Calculated properties

| formula | space group | case | theory | result |
|---|---|---|---|---|
| SnGe3O8 | Immm | - | SevenNet-l3i5 (machine-learned potential) | volume 10.5 Å³ per atom |
| (010)-oriented orthorhombic TaW surface | Cmmm | 9.2 Å film | PBE | work function 4.76 eV |